DFT results

We ran PBEsol on Ni impurity at the (11-23) symmetric tilt boundary with [1-100] tilt axis in hexagonal close-packed Ru (areal solute density 1/0.83 nm⁻²) (remark: only its sign in r2SCAN was checked against measurements) and found that its change in ideal work of separation per segregant atom, Rice-Wang thermodynamic model, segregant at its most favourable site on either fracture surface (negative if embrittling) is -0.56 eV.
We ran r2SCAN on Ge at the coincidence interface of Mo(110) with Ti-terminated TiN(111) (one solute atom per 0.98 nm², matched at 14:13 surface cells, rotated by 0.8°, TiN strained by 0.2% and -2.7%) (remark: this method missed its lab check; an idealized interface, with no sites tried inside the TiN) and found that its Rice-Wang change in work of separation per solute atom, solute on the Mo fracture surface (negative if embrittling) is -1.02 eV and its change in ideal work of separation per area, solute remaining on the Mo surface is -0.17 J m-2.
When Sb at the Σ3 (111)[1-10] symmetric tilt grain boundary of bcc Mo (areal solute density 1/0.69 nm⁻²) is calculated with r2SCAN (remark: only its sign was checked against measurements), the change in ideal work of separation per segregant atom, Rice-Wang thermodynamic model, segregant at its most favourable site on either fracture surface (negative if embrittling) is -2.04 eV and the work of separation with solute minus that without, per area (solute at the most stable site of either fracture surface) is -0.48 J m-2.
We ran r2SCAN on Ti_Si at the Σ11 (113)[1-10] symmetric tilt grain boundary in CaF2-type NiSi2 (areal solute density 1/0.72 nm⁻²) (remark: not checked against measurements; the cut leaves faces that lie above the crystal's plain ones) and found that its Rice-Wang embrittlement energy per solute atom, signed negative for embrittlers and positive for cohesion enhancers, solute not redistributed after cleavage is 2.07 eV, its change in work of separation per unit area (solute left in its as-cleaved position) is 0.46 J m-2 and its surface segregation energy from a substitutional site in bulk NiSi2, solute left at its as-cleaved site (negative if bound) is 0.74 eV.